Calculated properties

CaBaHf2O6 in P4/mmm / PBE0 / calculated smallest direct gap 6.261 eV
KGdCr$_{2}$O$_{6}$ in P4/mmm, fixed KGdMo$_{2}$O$_{6}$ cell / PBE / magnetic moment 1.10 μB per atom
YNbO4 in P-4m2 / r2SCAN / calculated band gap 2.09 eV; vs measured: YNbO4 (C2/c): band gap 4.1 eV
Hf$_{3}$GeO$_{8}$ in Pmm2 / PBEsol (remark: doubtful) / mean distance to the nearest neighbour 1.949 Å
Ti9Nb in P-6m2, at 10 GPa / r2SCAN / volume 16.2 Å³ per atom
Ga$_{2}$SiO$_{5}$ in Pnma / HSE06@PBE / calculated band gap 4.95 eV
AgNO$_{3}$ in R$\bar{3}$c / GW (G₀W₀@PBE) / calculated band gap 3.39 eV
MgZnO2 in Cm, +1.5% uniaxial strain along [010] / rigid-ion Morse (force field) / volume 11.9 Å³ per atom